- CaPtZn4Si2 [P4/mmm]: r²SCAN ΔH<sub>f</sub> -0.38 eV per atom